Computed values

With r²SCAN, we obtain for NpRh3Zn2 [#164] a shear modulus of 45 GPa and a Young's modulus of 123 GPa.